Computed values

## perovskite BaTiO3 supercell of 8 formula units with 1 Ti vacancy and 2 O vacancies, most favorable arrangement found, cell and ions relaxed, space group Cm (No. 8), referred to pseudo-cubic axes a ≤ b ≤ c
r2SCAN+rVV10 results
remark: not checked against measurements; includes local shifts around the defects
mean polar displacement of Ti along a: 0.054 Å
mean polar displacement of Ti along b: 0.054 Å
mean polar displacement of Ti along c: 0.094 Å

## C-doped SrTiO3 perovskite (1 C replacing Ti per 4 f.u.), stress-free, space group P1, pseudocubic axes a ≤ b ≤ c
PBEsol results
remark: not checked against measurements; omits the quantum motion that keeps real SrTiO3 non-polar; includes local shifts around the defects
mean polar displacement of Ti along a: 0.102 Å
mean polar displacement of Ti along b: 0.148 Å
mean polar displacement of Ti along c: 0.066 Å

## Ruddlesden–Popper (RP) compound Ca3Ti2O7, (001) film at +2% biaxial strain, space group Cmc21, the ideal Ruddlesden-Popper cell's axes a ≤ b
r2SCAN+rVV10 results
remark: not checked against measurements
mean polar displacement of Ti along a: 0.091 Å
mean polar displacement of Ti along b: 0.091 Å
mean polar displacement of Ti along c: 0.000 Å

## rutile TiO2 with 1 Ti replaced by Nd and 1 O by F in a supercell of 8 formula units, most stable ordering identified (P1), optimized at zero stress, undistorted rutile axes labeled so that a ≤ b
r2SCAN+rVV10 results
remark: not checked against measurements; the rutile cell is partly reconstructed; undoped rutile TiO2 comes out much too soft; includes local shifts around the defects
mean polar displacement of Ti along a: 0.032 Å
mean polar displacement of Ti along b: 0.031 Å
mean polar displacement of Ti along c: 0.004 Å

## perovskite CaTiO3 with 6 Ca replaced by Y and 6 Ti by Al in a supercell of 8 formula units, one quasirandom cell at its zero-stress lattice parameters, Pm space group, pseudocubic axes ordered a ≤ b ≤ c
PBEsol results
remark: not checked against measurements; the perovskite cell's tilts and polarity may come from its cation order; includes local shifts around the defects
mean polar displacement of Ti along a: 0.000 Å
mean polar displacement of Ti along b: 0.045 Å
mean polar displacement of Ti along c: 0.036 Å
ionic polarization from formal charges: 1.1 μC/cm²

## rutile TiO2 with 3 substitutional Sc_Ti and 1 interstitial Sc in 16 formula units, most stable ordering identified (P1), optimized at zero stress, undistorted rutile axes labeled so that a ≤ b
LDA results
remark: not checked against measurements; the rutile cell can't hold a distortion that may lower it; undoped rutile TiO2 comes out much too soft; includes local shifts around the defects
mean polar displacement of Ti along a: 0.011 Å
mean polar displacement of Ti along b: 0.008 Å
mean polar displacement of Ti along c: 0.025 Å
ionic polarization from formal charges: 3.7 μC/cm²

## rutile TiO2 with 1 Y for Ti and 1 F for O in 8 formula units, lowest arrangement found, stress-free, space group Cm, the ideal rutile cell's axes a ≤ b
PBEsol results
remark: not checked against measurements; undoped rutile TiO2 comes out much too soft; includes local shifts around the defects
mean polar displacement of Ti along a: 0.057 Å
mean polar displacement of Ti along b: 0.057 Å
mean polar displacement of Ti along c: 0.004 Å
ionic polarization from formal charges: 14.6 μC/cm²

## perovskite SrTiO3 with 2 interstitial H and 1 Sr vacancy in 8 formula units, lowest arrangement found, stress-free, space group Pm, pseudocubic axes a ≤ b ≤ c
PBEsol results
remark: not checked against measurements; omits the quantum motion that keeps real SrTiO3 non-polar; includes local shifts around the defects
mean polar displacement of Ti along a: 0.062 Å
mean polar displacement of Ti along b: 0.000 Å
mean polar displacement of Ti along c: 0.133 Å

## rutile TiO2 with 4 Ti replaced by Ta, plus 1 Ti vacancy, per 16 formula units, most stable ordering identified (C2), optimized at zero stress, undistorted rutile axes labeled so that a ≤ b
PBEsol results
remark: not checked against measurements; the rutile cell can't hold a distortion that may lower it; functionals disagree on whether it's polar; undoped rutile TiO2 comes out much too soft; includes local shifts around the defects
mean polar displacement of Ti along a: 0.024 Å
mean polar displacement of Ti along b: 0.024 Å
mean polar displacement of Ti along c: 0.000 Å

## La/P co-substituted anatase TiO2 with 1 La and 1 P on the Ti sublattice per 8 f.u., relaxed to zero stress, lowest-energy configuration sampled, SG P1, axes as in ideal anatase, a ≤ b
PBEsol results
remark: not checked against measurements; the anatase cell is probably only metastable; the anatase cell is partly reconstructed; includes local shifts around the defects
mean polar displacement of Ti along a: 0.083 Å
mean polar displacement of Ti along b: 0.135 Å
mean polar displacement of Ti along c: 0.006 Å
ionic polarization from formal charges: 66.2 μC/cm²

## anatase TiO2 with 1 Sc for Ti and 1 Ta for Ti in 16 formula units, lowest arrangement found, stress-free, space group Pmm2, the ideal anatase cell's axes a ≤ b
LDA results
remark: not checked against measurements; includes local shifts around the defects
mean polar displacement of Ti along a: 0.000 Å
mean polar displacement of Ti along b: 0.000 Å
mean polar displacement of Ti along c: 0.001 Å
ionic polarization from formal charges: 0.3 μC/cm²

## Ga/Cl co-substituted anatase TiO2 with 2 Ga on the Ti sublattice and 2 Cl on the O sublattice per 8 f.u., relaxed to zero stress, lowest-energy configuration sampled, SG P21, axes as in ideal anatase, a ≤ b
PBEsol results
remark: not checked against measurements; the anatase cell is probably only metastable; includes local shifts around the defects
mean polar displacement of Ti along a: 0.006 Å
mean polar displacement of Ti along b: 0.006 Å
mean polar displacement of Ti along c: 0.000 Å
ionic polarization from formal charges: 7.1 μC/cm²